First-principles data

Crystal & System & Theory & Remark & Normalised mid-film polar displacement δ/δ_bulk along the bulk displacement direction [%] & Size of the in-plane polar shift between the cation and anion sublattices in the middle of the film [Å] & Magnitude of the cation off-centring relative to the anions, perpendicular to the surface, at the centre of the film [Å] \\
\hline
Pca2_1 Hf0.5Zr0.5O2 (110) slab in vacuum (8 cation layers) & polar axis along c, alternating Hf/Zr layers, 1 extra O per 37 Å² on each face, bound as peroxide & r²SCAN+rVV10 & not checked against measurements & 91 & 0.262 & 0.000 \\